With r2SCAN+rVV10, we obtain for NbW2Se2S3Cl (Pm) a theoretical direct gap E_g^dir of 1.03 eV and a theoretical band gap in the presence of spin-orbit coupling of 0.77 eV.
With r2SCAN meta-GGA, we obtain for Ti2MoCo6Ni3 (R3m) a maximum magnetic moment on an individual atom of 0.99 Bohr magnetons, a magnetization of 0.33 T, a modulus of the electron spin polarization P(E_F) of 38 % and an energy of the lowest non-ferromagnetic order relative to the ferromagnetic state of 6 meV per magnetic atom.
Calculations on Ta3Nb5GaGe7As8 (Pm) with r2SCAN meta-GGA yield a magnetic moment of 0.00 Bohr magnetons per atom.
With r2SCAN+D4, we obtain for V2W3O14 (R-3m) a ρ of 5.53 g/cm3 and a signed distance to the hull of all other phases (positive above) of 58 meV per atom.